Calculated properties

When a Ga atom (bonded to 4 O at 1.81 to 1.89 Å) (the higher in coupling of 2 such) in amorphous InGaZnO4 with a low mass density of 4.75 g cm⁻³ (pristine, quenched model 7) is calculated with r²SCAN with semicore states (remark: such values missed their lab check; a learned potential made the glass; the sign means little, as η is near 1), the NQCC C_Q for Ga-71 is 18.6 MHz.